Computed values

Crystal, Space group, Functional, Result
MoMnPt14, "P4/mmm, no. 123", r²SCAN, Mo 4d PDOS per atom integrated over occupied states 5.0; normalized first moment of the occupied Mo 4d projected density of states about E_F -3.56 eV; Mn 3d PDOS per atom integrated over occupied states 5.5; normalized first moment of the occupied Mn 3d projected density of states about E_F -2.89 eV; Pt 5d PDOS per atom integrated over occupied states 8.9; normalized first moment of the occupied Pt 5d projected density of states about E_F -3.51 eV
RbKTl2I4, "P2/m, no. 10", r²SCAN+rVV10, Rb 4p PDOS per atom integrated over occupied states 6.0; DOS-weighted average of E − E_VBM over occupied Rb 4p states -9.90 eV; K 3p PDOS per atom integrated over occupied states 6.0; DOS-weighted average of E − E_VBM over occupied K 3p states -12.91 eV; Tl 6s PDOS per atom integrated over occupied states 2.0; DOS-weighted average of E − E_VBM over occupied Tl 6s states -3.72 eV
TiPdCd, P4/nmm, r²SCAN, Ti 3d PDOS per atom integrated over occupied states 2.9; normalized first moment of the occupied Ti 3d projected density of states about E_F -1.46 eV; Pd 4d PDOS per atom integrated over occupied states 9.4; normalized first moment of the occupied Pd 4d projected density of states about E_F -3.57 eV; Cd 4d PDOS per atom integrated over occupied states 10; normalized first moment of the occupied Cd 4d projected density of states about E_F -9.33 eV
C15H16N5O3, "P-1, no. 2", r²SCAN+rVV10, N 2p PDOS per atom integrated over occupied states 3.0; DOS-weighted average of E − E_VBM over occupied N 2p states -5.22 eV
Tl2CeUO6, Fm-3m, r²SCAN, O 2p PDOS per atom integrated over occupied states 4.6; DOS-weighted average of E − E_VBM over occupied O 2p states -2.22 eV
LaY2ScAs4, P2/m, r²SCAN+rVV10, La 5d PDOS per atom integrated over occupied states 2.1; La 4f PDOS per atom integrated over occupied states 0.2; normalized first moment of the occupied La 4f projected density of states about E_F -1.54 eV; Y 4d PDOS per atom integrated over occupied states 1.9; Sc 3d PDOS per atom integrated over occupied states 1.6; normalized first moment of the occupied Sc 3d projected density of states about E_F -2.03 eV
Ti2PdPt2, "P4/mbm, no. 127", r²SCAN, Ti 3d PDOS per atom integrated over occupied states 2.8; normalized first moment of the occupied Ti 3d projected density of states about E_F -2.63 eV; Pd 4d PDOS per atom integrated over occupied states 9.3; normalized first moment of the occupied Pd 4d projected density of states about E_F -2.72 eV; Pt 5d PDOS per atom integrated over occupied states 8.9; normalized first moment of the occupied Pt 5d projected density of states about E_F -4.42 eV
TiCu2, I4/mmm, r²SCAN, Ti 3d PDOS per atom integrated over occupied states 3.0; normalized first moment of the occupied Ti 3d projected density of states about E_F -2.21 eV; Cu 3d PDOS per atom integrated over occupied states 9.7; normalized first moment of the occupied Cu 3d projected density of states about E_F -3.79 eV
V4C3, "R-3m, no. 166", r²SCAN, V 3d PDOS per atom integrated over occupied states 3.8; normalized first moment of the occupied V 3d projected density of states about E_F -3.06 eV; C 2p PDOS per atom integrated over occupied states 3.3; normalized first moment of the occupied C 2p projected density of states about E_F -4.59 eV
Hf2ZrGa2, "P4/mbm, no. 127", r²SCAN, Ga 4p PDOS per atom integrated over occupied states 2.5; normalized first moment of the occupied Ga 4p projected density of states about E_F -2.29 eV
LaCoGa2, "Cmmm, no. 65", r²SCAN, Ga 4s PDOS per atom integrated over occupied states 1.2; normalized first moment of the occupied Ga 4s projected density of states about E_F -6.32 eV; Ga 4p PDOS per atom integrated over occupied states 2.3; normalized first moment of the occupied Ga 4p projected density of states about E_F -2.51 eV
Sc3HfZr4N8, "R-3m, no. 166", r²SCAN, N 2p PDOS per atom integrated over occupied states 4.2; normalized first moment of the occupied N 2p projected density of states about E_F -4.93 eV